Simulation summary

With HSE06-D3(BJ)//r²SCAN+rVV10, we obtain for the etch step (*O)SiF3 + CHF3(g) → *OCHF2 + SiF4(g) (CHF3 breaking the last Si-O back bond; once the site has reacted with 1 HF) on amorphous SiO2 with 4.1 F per nm² (at the Si that starts bonded to F at 1.56, F at 1.57, F at 1.57 and O at 1.61 Å, whose 1.61 Å bond breaks, 1.45 nm² cell) (remark: r2SCAN+rVV10 missed its lab check on barriers; one patch of a glass that a learned potential made; one site of one small amorphous model; the surface is metastable, as it has a lower form) an intrinsic activation barrier (referenced to the adsorbed reactants) of 2.67 eV, a barrier height relative to the separated reactants of 2.52 eV, a reverse activation energy relative to the adsorbed products of 2.71 eV and an effective barrier (largest energy rise from an earlier to a later state along the pathway, including desorption) of 2.67 eV.

With HSE06-D3(BJ)//r²SCAN+rVV10, we obtain for the etch step F2(g) → F (on a further Si) + F (on its neighbour Si and the site's own Ge), with the surface's Si-Ge (the named bond) parted (the first reaction of F2 near the Ge-Si back bond of (*Si)2(*SiF)GeF; Ge in place of the reacting Si atom) on Si(100) 2×1 with both atoms of every dimer bearing one F (1.18 nm² cell) (remark: r2SCAN+rVV10 missed its lab check on barriers; another bond may react more easily) a ΔE‡ relative to the adsorbed state of 0.12 eV, a TS energy relative to separated reactants of 0.14 eV, a reverse activation barrier, Ea,rev of 5.43 eV and an effective barrier, defined as the largest rise from any state to a later state of 0.14 eV.